Simulation summary

CuBi2VO6 (C2/m) by HSE (remark: doubtful: a missing or small moment may come from starting with too little spin, or none) -> calculated smallest direct gap 0.976 eV
TiMoN (titanium molybdenum nitride) (Imma, no. 74) by HSEsol -> V/N 11.5 Å^3/atom